{"formula": "V2Pt3 intermetallic", "sg": "No. 71", "xc": "r²SCAN", "volumetric mass density [g/cm3]": 15.70, "formation energy with respect to competing phases [meV per atom]": 19, "atomization energy per atom [eV atom⁻¹]": 5.90, "density of states at the Fermi level [per eV per atom]": 0.60}
{"formula": "chromium vanadium sulfide (CrVS3)", "sg": "No. 148", "xc": "r²SCAN", "volumetric mass density [g/cm3]": 3.82, "formation energy with respect to competing phases [meV per atom]": 40, "atomization energy per atom [eV atom⁻¹]": 4.50}
{"formula": "Ti6Sc30N36H", "sg": "No. 1", "case": "no spin", "xc": "r²SCAN", "volumetric mass density [g/cm3]": 4.48, "atomization energy per atom [eV atom⁻¹]": 6.53, "density of states at the Fermi level [per eV per atom]": 0.126}
{"formula": "Sc31SbO64", "sg": "No. 8", "xc": "r²SCAN", "volumetric mass density [g/cm3]": 4.13, "formation energy with respect to competing phases [meV per atom]": 117, "atomization energy per atom [eV atom⁻¹]": 6.28}
{"formula": "CeNb2N4", "sg": "Cmcm", "xc": "r²SCAN", "volumetric mass density [g/cm3]": 7.49, "formation energy with respect to competing phases [meV per atom]": 11, "atomization energy per atom [eV atom⁻¹]": 6.57, "density of states at the Fermi level [per eV per atom]": 0.50}
{"formula": "copper scandium oxide (Cu6ScO8)", "sg": "No. 225", "xc": "r²SCAN", "volumetric mass density [g/cm3]": 4.90, "formation energy with respect to competing phases [meV per atom]": 18, "atomization energy per atom [eV atom⁻¹]": 4.58, "density of states at the Fermi level [per eV per atom]": 0.10}
{"formula": "InBe15Si16As32", "sg": "No. 82", "xc": "r²SCAN", "volumetric mass density [g/cm3]": 4.18, "formation energy with respect to competing phases [meV per atom]": 24, "atomization energy per atom [eV atom⁻¹]": 3.80, "density of states at the Fermi level [per eV per atom]": 0.11}
{"formula": "P4O7S", "sg": "No. 2", "xc": "r2SCAN+rVV10", "volumetric mass density [g/cm3]": 2.46, "formation energy with respect to competing phases [meV per atom]": 80, "atomization energy per atom [eV atom⁻¹]": 4.82}
{"formula": "zirconium nickel silicide (ZrNiSi)", "sg": "No. 62", "xc": "r²SCAN", "volumetric mass density [g/cm3]": 6.63, "formation energy with respect to competing phases [meV per atom]": -36, "atomization energy per atom [eV atom⁻¹]": 5.94, "density of states at the Fermi level [per eV per atom]": 0.16}
{"formula": "tetradymite (Bi2Te2S)", "sg": "No. 166", "xc": "rev-vdW-DF2", "volumetric mass density [g/cm3]": 7.36, "formation energy with respect to competing phases [meV per atom]": -14, "experiment": "density 7.3 g/cm³ (tetradymite, natural mineral)"}
{"formula": "BaIn2Sb4", "sg": "Pnma", "xc": "r2SCAN+rVV10", "volumetric mass density [g/cm3]": 6.22, "formation energy with respect to competing phases [meV per atom]": 1, "atomization energy per atom [eV atom⁻¹]": 3.17, "experiment": "density 6.327 g/cm³ (orthorhombic, calculated from lattice parameters)"}
{"formula": "cesium tantalum tungsten oxide (CsTaWO6)", "sg": "No. 74", "xc": "r²SCAN", "volumetric mass density [g/cm3]": 7.03, "formation energy with respect to competing phases [meV per atom]": 7, "atomization energy per atom [eV atom⁻¹]": 6.46}
{"formula": "wolframite-type VInO4", "xc": "r2SCAN+rVV10", "volumetric mass density [g/cm3]": 5.85, "formation energy with respect to competing phases [meV per atom]": 29, "atomization energy per atom [eV atom⁻¹]": 5.45, "experiment": "VInO4 (phase not stated): density 4.61 g/cm³ (crystalline phase)"}
{"formula": "thulium iridium oxide (TmIrO4)", "sg": "No. 14", "xc": "r²SCAN", "volumetric mass density [g/cm3]": 10.00, "formation energy with respect to competing phases [meV per atom]": 13}
{"formula": "lithium gadolinium copper telluride (LiGdCuTe4)", "sg": "No. 129", "xc": "r2SCAN+rVV10", "volumetric mass density [g/cm3]": 6.71, "formation energy with respect to competing phases [meV per atom]": 49, "atomization energy per atom [eV atom⁻¹]": 3.71, "density of states at the Fermi level [per eV per atom]": 0.22}
{"formula": "Cs2Zr(BO3)2", "sg": "R-3m", "xc": "r²SCAN", "volumetric mass density [g/cm3]": 4.49, "formation energy with respect to competing phases [meV per atom]": -5, "atomization energy per atom [eV atom⁻¹]": 6.11}
{"formula": "Ca2PdZn intermetallic", "sg": "No. 160", "xc": "r2SCAN+rVV10", "volumetric mass density [g/cm3]": 3.71, "formation energy with respect to competing phases [meV per atom]": 59, "atomization energy per atom [eV atom⁻¹]": 3.08, "density of states at the Fermi level [per eV per atom]": 0.56}
{"formula": "B20 RhSi", "sg": "P213", "xc": "r²SCAN", "volumetric mass density [g/cm3]": 8.47, "formation energy with respect to competing phases [meV per atom]": 41, "atomization energy per atom [eV atom⁻¹]": 5.85, "density of states at the Fermi level [per eV per atom]": 0.12, "experiment": "density 8.513 g/cm³ (cubic)"}
{"formula": "AgZn2O4B", "sg": "No. 14", "xc": "r²SCAN", "volumetric mass density [g/cm3]": 5.17, "formation energy with respect to competing phases [meV per atom]": 61, "atomization energy per atom [eV atom⁻¹]": 4.54}
{"formula": "denningite-type MnCuTe4O10", "xc": "r2SCAN+U", "volumetric mass density [g/cm3]": 5.32, "formation energy with respect to competing phases [meV per atom]": -1}
{"formula": "YPd2Sn", "sg": "Fm-3m", "xc": "r²SCAN", "volumetric mass density [g/cm3]": 9.07, "formation energy with respect to competing phases [meV per atom]": 27, "atomization energy per atom [eV atom⁻¹]": 4.78, "density of states at the Fermi level [per eV per atom]": 0.46}
{"formula": "Cs3ErTe3", "sg": "C2/m", "xc": "r²SCAN", "volumetric mass density [g/cm3]": 4.20, "formation energy with respect to competing phases [meV per atom]": 17}
{"formula": "neodymium copper telluride (Nd4CuTe3)", "sg": "No. 65", "xc": "r²SCAN", "volumetric mass density [g/cm3]": 6.88, "formation energy with respect to competing phases [meV per atom]": 37, "density of states at the Fermi level [per eV per atom]": 0.68}
{"formula": "Th5Pb3Ge", "sg": "P63/mcm", "xc": "r²SCAN", "volumetric mass density [g/cm3]": 11.44, "formation energy with respect to competing phases [meV per atom]": -44, "atomization energy per atom [eV atom⁻¹]": 5.30, "density of states at the Fermi level [per eV per atom]": 0.72}
{"formula": "lanthanum nitride (La5N4)", "sg": "No. 71", "xc": "r²SCAN", "volumetric mass density [g/cm3]": 6.68, "formation energy with respect to competing phases [meV per atom]": 21, "atomization energy per atom [eV atom⁻¹]": 5.67, "density of states at the Fermi level [per eV per atom]": 0.40}
{"formula": "sodium copper antimonide (NaCu3Sb2)", "sg": "No. 164", "xc": "r²SCAN", "volumetric mass density [g/cm3]": 6.22, "formation energy with respect to competing phases [meV per atom]": 16, "atomization energy per atom [eV atom⁻¹]": 3.12, "density of states at the Fermi level [per eV per atom]": 0.24}
{"formula": "lithium chromium vanadium oxide (Li3Cr2VO6)", "sg": "No. 12", "xc": "r2SCAN+U", "volumetric mass density [g/cm3]": 4.26, "formation energy with respect to competing phases [meV per atom]": 6}
{"formula": "hafnium zirconium carbide (Hf2Zr2C3)", "sg": "No. 12", "xc": "r²SCAN", "volumetric mass density [g/cm3]": 9.35, "formation energy with respect to competing phases [meV per atom]": 20, "atomization energy per atom [eV atom⁻¹]": 7.65, "density of states at the Fermi level [per eV per atom]": 0.32}
{"formula": "cadmium zinc iridium telluride (Cd8Zn3IrTe12)", "sg": "No. 1", "xc": "r2SCAN+rVV10", "volumetric mass density [g/cm3]": 6.06, "formation energy with respect to competing phases [meV per atom]": 107, "atomization energy per atom [eV atom⁻¹]": 2.61}
{"formula": "Cr2Mn3Ga intermetallic", "sg": "No. 164", "xc": "r²SCAN", "volumetric mass density [g/cm3]": 6.53, "formation energy with respect to competing phases [meV per atom]": 27, "atomization energy per atom [eV atom⁻¹]": 3.34, "density of states at the Fermi level [per eV per atom]": 0.60}
{"formula": "ScAlB3", "sg": "Cmcm", "xc": "r²SCAN", "volumetric mass density [g/cm3]": 3.50, "formation energy with respect to competing phases [meV per atom]": 30, "atomization energy per atom [eV atom⁻¹]": 5.83, "density of states at the Fermi level [per eV per atom]": 0.21}
{"formula": "SrCa3La2Sb2O12", "sg": "P1", "xc": "r2SCAN+rVV10", "volumetric mass density [g/cm3]": 5.56, "formation energy with respect to competing phases [meV per atom]": -15, "atomization energy per atom [eV atom⁻¹]": 5.80}